DFT results

The reaction N-H* + MoCl5 → N-MoCl4* + HCl (first ligand exchange) on β-phase Si₃N₄(0001) with surface group densities of 6.0 nm⁻² (NH₂) and 6.0 nm⁻² (NH) (surface cell area 1.50 nm²) was studied in transition-state theory on r2SCAN+rVV10 (remark: this method missed its lab check on barriers; a lower path may exist), where its log10 k_ads→TS (k in s⁻¹) at 100 °C equals 6.8, its log10 k_ads→TS (k in s⁻¹) at 200 °C equals 7.8, its log10 k_ads→TS (k in s⁻¹) at 300 °C equals 8.5 and its log10 k_ads→TS (k in s⁻¹) at 400 °C equals 9.0.
The reaction NH3 → NH2* + H* (dissociative adsorption) on bare (0001) surface of α-Al₂O₃ (surface cell area 1.37 nm²) was studied in transition-state theory on rev-vdW-DF2//r2SCAN+rVV10 (remark: r2SCAN+rVV10 missed its lab check on barriers), where its log10 k_ads→TS (k in s⁻¹) at 100 °C equals 1.2, its log10 k_ads→TS (k in s⁻¹) at 200 °C equals 3.3, its log10 k_ads→TS (k in s⁻¹) at 300 °C equals 4.7 and its log10 k_ads→TS (k in s⁻¹) at 400 °C equals 5.7.
The reaction Si-H* + MoO2Cl2 → Si-MoO2Cl* + HCl (ligand exchange on a hydrogen-ended surface) on Si(110) with each top-layer Si atom bearing one H (surface cell area 1.25 nm²) was studied in transition-state theory on r2SCAN+rVV10 (remark: not checked against measurements), where its log10 k_ads→TS (k in s⁻¹) at 300 °C equals -3.0 and its log10 k_ads→TS (k in s⁻¹) at 400 °C equals -0.7.
Within transition-state theory on rev-vdW-DF2//r2SCAN+rVV10, the reaction HfCp(NMe2)3 → Hf(C5H5)(NMe2)2* + NMe2* (dissociative adsorption) on bare TiN(100) facet (surface cell area 1.16 nm²) (remark: r2SCAN+rVV10 missed its lab check on barriers; crowded by its periodic images; its electronic state is in doubt) is found to have a log10 k_ads→TS (k in s⁻¹) at 100 °C of 2.6, a log10 k_ads→TS (k in s⁻¹) at 200 °C of 4.8, a log10 k_ads→TS (k in s⁻¹) at 300 °C of 6.3 and a log10 k_ads→TS (k in s⁻¹) at 400 °C of 7.3.